1. rhombohedral RhLaSr3O6 [No. 167]: r2SCAN meta-GGA elastic stiffness C11 164 GPa, elastic stiffness C12 73.2 GPa, elastic stiffness C13 73.3 GPa, elastic stiffness C33 249 GPa, elastic stiffness C44 64.2 GPa, elastic stiffness C14 10.1 GPa
2. tetragonal Ir3MgLa2As4 [No. 115]: r2SCAN meta-GGA elastic stiffness C11 194 GPa, elastic stiffness C12 87.4 GPa, elastic stiffness C13 104 GPa, elastic stiffness C33 187 GPa, elastic stiffness C66 43.8 GPa
3. orthorhombic BiPd3 [No. 59]: r2SCAN meta-GGA elastic stiffness C11 184 GPa, elastic stiffness C12 107 GPa, elastic stiffness C13 113 GPa, elastic stiffness C22 195 GPa, elastic stiffness C23 119 GPa, elastic stiffness C33 177 GPa
4. rhombohedral Al3ZnIr4 [No. 166]: r2SCAN meta-GGA elastic stiffness C11 432 GPa, elastic stiffness C12 160 GPa, elastic stiffness C13 154 GPa, elastic stiffness C33 434 GPa, elastic stiffness C44 131 GPa, elastic stiffness C14 -8.6 GPa
5. cubic Sc2BaO4 [No. 227]: r2SCAN meta-GGA elastic stiffness C11 152 GPa, elastic stiffness C12 120 GPa, elastic stiffness C44 52.8 GPa
6. tetragonal In4ScBa3 [No. 123]: r2SCAN meta-GGA elastic stiffness C11 37.7 GPa, elastic stiffness C12 28.2 GPa, elastic stiffness C13 26.5 GPa, elastic stiffness C33 56.0 GPa, elastic stiffness C44 26.2 GPa, elastic stiffness C66 30.0 GPa
7. orthorhombic PdRh5Mg6 [No. 65]: r2SCAN meta-GGA elastic stiffness C11 217 GPa, elastic stiffness C12 64.3 GPa, elastic stiffness C13 92.4 GPa, elastic stiffness C22 217 GPa, elastic stiffness C23 92.4 GPa, elastic stiffness C33 188 GPa
8. monoclinic BaSe2O5 [No. 14]: r2SCAN meta-GGA elastic stiffness C46 3.8 GPa
9. triclinic C6H16Cl2P2Sn [No. 2]: r2SCAN+rVV10 elastic stiffness C45 1.5 GPa, elastic stiffness C46 1.6 GPa, elastic stiffness C56 0.2 GPa
10. monoclinic Y6C2NS3 [No. 12]: r2SCAN meta-GGA elastic stiffness C46 -8.0 GPa
11. orthorhombic TaTiN [No. 62]: r2SCAN meta-GGA elastic stiffness C11 375 GPa, elastic stiffness C12 207 GPa, elastic stiffness C13 128 GPa, elastic stiffness C22 318 GPa, elastic stiffness C23 136 GPa, elastic stiffness C33 478 GPa
12. orthorhombic AlHoGe [No. 63]: r2SCAN meta-GGA elastic stiffness C44 56.0 GPa, elastic stiffness C55 48.5 GPa, elastic stiffness C66 87.1 GPa
13. orthorhombic PdSe2: r2SCAN+rVV10 elastic stiffness C44 5.4 GPa, elastic stiffness C55 10.7 GPa, elastic stiffness C66 51.6 GPa
14. hexagonal Cu3Ni2La [No. 191]: r2SCAN meta-GGA elastic stiffness C11 186 GPa, elastic stiffness C12 93.8 GPa, elastic stiffness C13 87.5 GPa, elastic stiffness C33 227 GPa, elastic stiffness C44 56.9 GPa
15. C22H27CoO6Ti [P1]: r2SCAN+rVV10 elastic stiffness C24 3.8 GPa, elastic stiffness C25 0.2 GPa, elastic stiffness C26 0.9 GPa, elastic stiffness C34 -1.4 GPa, elastic stiffness C35 -2.7 GPa, elastic stiffness C36 -0.1 GPa
16. monoclinic GaInZnSe2S2 [No. 5]: r2SCAN meta-GGA elastic stiffness C11 80.9 GPa, elastic stiffness C12 34.4 GPa, elastic stiffness C13 13.0 GPa, elastic stiffness C22 61.4 GPa, elastic stiffness C23 34.5 GPa, elastic stiffness C33 71.9 GPa